r²SCAN molecular dynamics run on aluminum (100) (clean starting surface, added fluorine coverage 3.1 nm⁻²), recoil ejection of AlF from the surface, kick along the outward normal to the group AlF as a whole with ligands that it shared with its neighbours, which has 7 Al-Al and 1 F-Al bonds to the surface and whose Al lies 3.82 Å below the highest atom, 1.27 nm² cell at 0 K, one trajectory after a recoil of 5.907 eV, the departing fragment being the kicked atoms with any ligands that hung on them, less any that have broken away finished: surface-ward force on the departing fragment at 155.12 fs = 0.46 eV/Å, surface-ward force on the departing fragment at 194.35 fs = 1.04 eV/Å, surface-ward force on the departing fragment at 249.92 fs = -0.88 eV/Å, surface-ward force on the departing fragment at 312 fs = -2.09 eV/Å, surface-ward force on the departing fragment at 347.32 fs = 1.62 eV/Å
r²SCAN molecular dynamics run on aminated monoclinic HfO2(001), with 3.8 bridging NH2 and 3.8 bridging OH per nm², then modified (added HCl: 5.7 per nm²), recoil ejection of Cl from the surface, kick along the outward normal to the Cl atom, which has no covalent bonds to the surface and lies 0.08 Å below the highest atom, 1.06 nm² cell at 0 K, one trajectory after a recoil of 1.248 eV, the departing fragment being the kicked atoms with any ligands that hung on them, less any that have broken away (remark: may be off, as the trajectory didn't conserve energy well) finished: F_max, restoring force on the departing fragment = 0.87 eV/Å, rise of the leaving fragment at the point of greatest force pulling it back = 3.53 Å
LAK on r²SCAN geometries run on amorphous indium gallium zinc oxide with an atomic ratio of In:Ga:Zn = 2:1:3, O atom (bonded to 4 Zn at 1.90 to 1.99 Å), defect-free, quenched sample 7 (remark: such values missed their lab check; a learned potential made the glass) finished: ¹⁷O quadrupole coupling C_Q (eQV_zz/h) = 1.66 MHz
rev-vdW-DF2 run on hydroxylated α-cristobalite SiO2(101) (single silanols, 4.9 OH/nm²), band of the antisymmetric Hf-Cl stretch of Cl bonded to Hf (one mode per cell) at the reacting site after the step Ge-O-H* + HfCl4 → Ge-O-HfCl3* + HCl (earlier: GeCl4 binds at O-H and loses Cl as HCl, then H2O replaces the grafted group's Cl with OH, releasing HCl (three times)), 1.6 nm² cell (remark: not checked against measurements; the product may have lower forms; less sure, as it couples to atoms that were held) finished: absolute IR intensity A per cell (E-field perpendicular to the surface) = 0.0 km/mol
PBEsol run on amorphous InGaZnO4 slab bearing 6.9 OH per square nanometer of surface, band of the O-H stretch of OH bonded to Ga (one mode per cell) at the reacting site before the step O-H* + WF6 → O-WF5* + HF, 1.2 nm² cell (remark: one small patch, and a learned potential made the glass) finished: average length of the stretching bonds = 0.971 Å
harmonic transition-state theory on optB88-vdW//rev-vdW-DF2 run on CH3CH(CH3)OH(ads) → CH3C(CH3)OH(ads) + H(ads) on Mo(110) at a PhEt precoverage of 1.7 nm⁻², 1.75 nm² cell, PhEt: ethylbenzene (remark: the same calculation in rev-vdW-DF2 missed its lab check on clean surfaces' barriers; the search may have missed a lower arrangement of the layer; any barrier to entering the layer is left out; may be too fast, as any rise to the separated fragments isn't counted) finished: log₁₀ of the reaction probability per gas-surface collision at 300 °C, without blocking by the layer = -4.1
PBE0-D3(BJ)/SMD//B3LYP-D4 run on the aqueous oxidation of the Si-Sb bond of SiH2(OH)-SbH2 (a cluster model of antimony-doped silicon) by peracetic acid with HF, 3 further explicit waters, etchant at 1 mol/L, its parts already together, one-step oxidation (remark: this method missed its lab check) finished: G(reactant complex) − G(separated reactants) at 25 °C = 12.8 kJ mol⁻¹, ΔG_TS relative to separated reactants, Si-O formation, Sb-O formation, Si-Sb scission, O-O scission and transfer of 5 H, 25 °C = 67.6 kJ mol⁻¹, G(product complex) − G(separated reactants) at 25 °C = -415.2 kJ mol⁻¹
BEEF-vdW on rescaled rev-vdW-DF2 geometries run on sulfur in-diffusion at the N-terminated ε-TaN(10-11) surface, 1.2 S atoms/nm², from its most stable site on the surface to that 2.15 to 4.3 Å deep (remark: not checked against measurements; the saddle leads to a state with a displaced host atom) finished: ZPE-uncorrected overall barrier = 9.66 eV
HSE06 run on beta-Ga2O3, O-site Si, on the 4i site with 3 Ga neighbours at a mean 1.87 Å, with the pure elements as reservoirs (remark: a lower state may be missing; not checked against measurements) finished: charge-state +4 formation energy (E_F at the VB maximum) = -5.99 eV, charge-state +2 formation energy (E_F at the VB maximum) = 0.45 eV, charge-state 0 formation energy (E_F at the VB maximum) = 7.14 eV
r²SCAN+rVV10 on rescaled rev-vdW-DF2 geometries run on inward B diffusion at Nb(110), 1.6 B atoms/nm², from its most stable site on the surface to that up to 2.15 Å deep (remark: not checked against measurements) finished: ZPE-uncorrected overall barrier = 0.65 eV
r2SCAN run on amorphous indium gallium zinc oxide with an atomic ratio of In:Ga:Zn = 5:1:6, O atom (bonded to 3 In; 2.98 Å from the defect) at an O vacancy with one H 2.0 Å away (charge -1; as H on metal; the missing O was bonded to 1 In, 1 Ga and 1 Zn; the metals nearest to the vacant site are Zn at 1.6 Å, Ga at 1.7 Å, In at 2.3 Å, Zn at 3.4 Å and In at 3.4 Å) (remark: not checked against measurements; a learned potential made the glass; it may ionize in a larger cell; metals trap two of the electrons, and in HSE06 such forms are almost never as stable as charge +1; without the cell's charged background, about 0.2 eV higher per unit of positive charge; with the core hole its sign may differ) finished: ΔE_B(O 1s, initial state) with respect to the pristine-film O average = -0.48 eV, initial-state chemical shift of the O 1s XPS binding energy from the same atom's defect-free value = -0.21 eV
r²SCAN with semicore states run on amorphous GaZnO_x (Ga/Zn = 1/2), O atom (bonded to 1 Ga and 3 Zn at 1.84 to 2.09 Å) (the lower in coupling of 2 such), defect-free, quenched sample 3 (remark: such values missed their lab check; a learned potential made the glass; the sign means little, as η is near 1) finished: ¹⁷O quadrupole coupling C_Q (eQV_zz/h) = 2.14 MHz
harmonic transition-state theory on r²SCAN+rVV10//rev-vdW-DF2 run on reaction CO2* → CO* + O* on Ru(10-15) precovered with 8.9 CO per nm², 1.35 nm² cell (remark: the same calculation in rev-vdW-DF2 missed its lab check on clean surfaces' barriers; the layer rearranges into a higher form than its reference, and a lower one may exist; the search may have missed a lower arrangement of the layer) finished: log10 k_fwd (s⁻¹) at 200 °C = 5.0, log10 k_fwd (s⁻¹) at 300 °C = 6.5, log10 k_fwd (s⁻¹) at 400 °C = 7.5, base-10 logarithm of the per-site reverse rate constant in s⁻¹ at 300 °C and unit coverages = 1.7
HSE06 run on w-AlN, Al-site Be, charge 0, spin 1/2, about C3v symmetry, nucleus: Al with 4 N at 1.89 to 1.91 Å, 4.97 Å from the atom with the most spin, mean of 3 alike (remark: the isotropic part lacks core polarization) finished: ²⁷Al principal hyperfine constant A_ii (smallest in magnitude) = 0.90 MHz, aluminum-27 A-tensor principal value ranked second by magnitude = 1.02 MHz, principal ²⁷Al hyperfine coupling of largest magnitude = 3.17 MHz
rev-vdW-DF2 run on Si(111), with one OH on each top Si atom, ordered monolayer of the silanetriol C10H7F17O3Si (O-H* + R-Si(OH)3 → O-Si(OH)2R* + H2O, R = 1H,1H,2H,2H-perfluorodecyl), 2.61 molecules per nm², 1 per cell (remark: this kind of calculation missed its lab check; such tilts were far too large; the silanes aren't cross-linked) finished: chain tilt angle from the surface normal = 48 degrees
r2SCAN run on In2O3 (amorphous), In atom (bonded to 6 O; 3.00 Å from the defect) at interstitial H (charge -1; as a hydroxyl; nearest metals In at 2.5 Å, In at 2.6 Å, In at 2.7 Å, In at 2.9 Å and In at 3.0 Å) (remark: not checked against measurements; a learned potential made the glass; it may ionize in a larger cell; metals trap two of the electrons, and in HSE06 such forms are almost never as stable as charge +1; without the cell's charged background, about 0.2 eV higher per unit of positive charge; with the core hole its sign may differ) finished: ΔE_B(In 1s, initial state) with respect to the pristine-film In average = -0.16 eV, initial-state chemical shift of the In 1s XPS binding energy from the same atom's defect-free value = 0.00 eV
PBEsol on r²SCAN+rVV10 geometries run on t-Hf0.5Zr0.5O2 (101) slab in vacuum (P42/nmc, 6 cation layers), indexed on a 3.6 × 3.6 × 5.2 Å cell, Hf and Zr in alternate planes, with 2 H2O taken up on each face, doped with 1 La for Hf and 1 interstitial H per 45 Å² cell, dopants in the second cation layer at the face with the higher vacuum level before doping (remark: not checked against measurements; sensitive to the arrangement of H) finished: ΔE_vac(doped) − ΔE_vac(undoped), both taken as the originally higher-E_vac face minus the originally lower one = -0.30 eV
rev-vdW-DF2 run on N2O adsorbed on PF3-precovered Ir(111) with 2.9 PF3 per nm², 1.03 nm² cell finished: net QTAIM charge on the adsorbate = -0.67 e, work function shift upon adsorption = 0.22 eV, highest-frequency harmonic mode of the adsorbate = 1540 cm-1
LDA on r²SCAN+rVV10 geometries run on a shorted capacitor of polar (Pca21) ZrO2 (111) between Ru(0001) electrodes, 6 cation planes thick, hcp Ru strained to fit the film, abrupt single-domain model, polarization counted from cubic fluorite, with 1/2 O removed and 1/2 N added for each outermost cation at its top interface, polarized toward the top interface (remark: not checked against measurements) finished: out-of-plane E-field in the film (negative if depolarizing) = -0.7 MV/cm
r2SCAN run on Si3 Ti5 (#193), vanadium diffusion by exchange with a vacancy, on Ti's site, paired with a vacancy of Ti finished: μ(V) in the lowest-energy state = 0 μ_B, defect relaxation volume in the ground state = -10.1 Å^3, shortest V-Ti distance in the lowest-energy state = 2.52 Å, shortest V-Si distance in the lowest-energy state = 2.56 Å
r²SCAN + T-matrix run on α-Al2O3, Al-site Sc, charge -1, 1 unpaired electron (remark: not checked against measurements; the defect's scattering is probably a little low; a charged defect's resonance can depend on the cell's size; leaves out scattering by the defect's spin or reorientation) finished: f_res,min from the phonon scattering phase shifts, sharp or broad resonance = 5.8 THz
r²SCAN with semicore states run on amorphous indium gallium zinc oxide with an atomic ratio of In:Ga:Zn = 10:1:1, O atom (bonded to 4 In at 2.07 to 2.28 Å), defect-free, quenched sample 7 (remark: such values missed their lab check; a learned potential made the glass) finished: ¹⁷O quadrupole coupling C_Q (eQV_zz/h) = -2.34 MHz
rev-vdW-DF2 on r²SCAN+rVV10 geometries run on amorphous Sc2O3, one Ne atom, at one cell's bottleneck, centred 2.14 Å from the nearest atom of the undisturbed glass, closest contact Ne to Sc 2.31 Å (remark: not checked against measurements; a learned potential made the glass; bonds of the glass change; the gas only turns or shifts at the saddle) finished: overall permeation barrier along the optimal minimum-energy path (MEP) through the glass, referenced to the isolated gas species = 2.76 eV, diffusion activation energy E_D (maximum along the most favourable pathway through the glass, measured from the most stable site) = 1.48 eV
r²SCAN+rVV10 run on monoclinic (P21/c) HfO2 with Al on 12.5% of the cation sites and compensating vacancies on 3.12% of the O sites, clamped to the polar phase's (001) plane at +2% biaxial strain, in its own lowest orientation, one quasi-random Hf28Al4O62 cell (remark: not checked against measurements; a more distorted form of the stress-free polar phase is lower) finished: relative energy with respect to the ferroelectric Pca2_1 film = -70.1 meV per formula unit